Al4As3Sb (Cm), In_Al defect (site 3 of 6), on 1 of 24 sublattice sites
functional: MACE-MPA-0+D3(BJ) (machine-learned potential)
substitution energy: 0.36 eV

Ni3AuC (Pm-3m), B substituting for C, 1 in 7
functional: GGA-PBEsol
substitution energy: -0.41 eV

Ni, Re_Ni defect, on 1 of 27 sublattice sites
functional: OFR2
remark: doubtful: it includes the strain energy of another functional's geometry
substitution energy: 0.28 eV

Ba2OFAt (C2/m), K substituting for Ba (5-fold site), 1 in 12
functional: HSE
remark: doubtful: it includes the strain energy of another functional's geometry
substitution energy: 4.17 eV